First-principles data

We ran RPBE at r2SCAN's lattice on Si on C's site next to interstitial C in 4H-SiC (P63mc) (4H polytype, charge 0, C1 symmetry, local vibrational mode: the highest of 3, mainly a stretch of C-C) and found that its harmonic wavenumber is 1231 cm-1. When the band of the bend of CH bonded to two C and Ru (the 2nd highest in wavenumber of 5 such; one mode per cell) at the reacting site after the step O-H* + RuCp2 → O-Ru(C5H5)* + CpH on (101) surface of α-cristobalite SiO2 with 4.9 Q³ silanols/nm² (in-plane cell area of 1.6 nm²) is calculated with r2SCAN+rVV10 (remark: such values missed their lab check in r2SCAN+rVV10; the product may have lower forms), the harmonic wavenumber is 1257 cm-1 and the harmonic wavenumber with D in place of H is 986 cm-1. We ran HSE06 at r2SCAN's lattice on Ta on Hf's site next to interstitial H in HfZrO4 (Pc) (polar orthorhombic phase, Hf and Zr in alternate (001) planes, charge 0, C1 symmetry, local vibrational mode: the 2nd highest of 3) and found that its harmonic wavenumber is 1279 cm-1. When a N–C defect pair (N_i–C_i) in diamond cubic silicon (Fd-3m, cubic) (charge -1, Cs symmetry, local vibrational mode: the 4th highest of 6) is calculated with r²SCAN, the harmonic wavenumber is 723 cm-1, the harmonic wavenumber (¹⁵N in place of ¹⁴N at the defect's N) is 707 cm-1 and the harmonic wavenumber (³⁰Si in place of ²⁸Si at a Si 1.74 Å from the defect's N) is 718 cm-1. We ran HSE06 at r2SCAN's lattice on C in an interstitial position (C_i) in wurtzite aluminum nitride (P63mc, hexagonal) (charge +4, C3v symmetry, local vibrational mode: the 2nd highest of 2, mostly of atoms other than the defect's C) and found that its harmonic wavenumber is 1000 cm-1. When interstitial B in monoclinic HfO2 (P21/c) (charge -1, C1 symmetry, local vibrational mode: the only one, mainly a stretch of O-B) is calculated with RPBE at r2SCAN's lattice (remark: its lab check passed, but had no case like this), the harmonic wavenumber is 1058 cm-1. We ran PBEsol at r2SCAN's lattice on a N–N defect pair (N_O–N_O) in alpha-alumina (charge +2, C1 symmetry, local vibrational mode: the only one, mainly a stretch of N-N) (remark: its lab check passed, but had no case like this) and found that its harmonic wavenumber is 1346 cm-1. When a N–Al defect pair (N_i–Al_Ga) in wurtzite gallium nitride (P63mc, hexagonal) (charge -1, C1 symmetry, local vibrational mode: the 3rd highest of 8, mostly of atoms other than the defect's N and Al) is calculated with PBEsol at r2SCAN's lattice (remark: may lie within the host's longitudinal optical band), the harmonic wavenumber is 737 cm-1. We ran GGA-PBEsol on the band of the N-H stretch of weakly hydrogen-bonded NH bonded to two Si (one mode per cell) at the reacting site before the step N-H* + SiH3(NiPr2) → N-SiH3* + HNiPr2 on β-Si3N4(0001) with 6.0 NH2/nm² and 6.0 NH/nm² (in-plane cell area of 1.5 nm²) (remark: such values missed their lab check in r2SCAN+rVV10) and found that its harmonic wavenumber is 3161 cm-1. When the band of the Ge-H stretch of GeH bonded to three Ge (4 modes per cell) at the reacting site before the step Ge-H* + Hf(NMe2)4 → Ge-Hf(NMe2)3* + HNMe2 on H-terminated Ge(100)-(2×1) (one H per dimer atom) (in-plane cell area of 1.3 nm²) is calculated with rev-vdW-DF2, the harmonic wavenumber (intensity-weighted mean) is 1965 cm-1. When gaseous AlH2Br (name: bromodihydridoaluminium) is calculated with ωB97X-D3(BJ), the harmonic wavenumber (mode 1 of 6 in ascending order) is 427 cm-1, the harmonic wavenumber (mode 2 of 6 in ascending order) is 502 cm-1, the harmonic wavenumber (mode 3 of 6 in ascending order) is 604 cm-1, the harmonic wavenumber (mode 4 of 6 in ascending order) is 787 cm-1, the harmonic wavenumber (mode 5 of 6 in ascending order) is 1986 cm-1 and the harmonic wavenumber (mode 6 of 6 in ascending order) is 1997 cm-1.